compound & space group & method & formation energy [eV/atom] \\
\hline
cubic Ba$_2$TiNbO$_6$ & Fm$\bar{3}$m & r²SCAN+rVV10 & -3.4 \\